Formula, Space group, Functional, Surface energy [J/m²]
tetragonal Ta5Nb2(112) surface, No. 139, r2SCAN, 2.66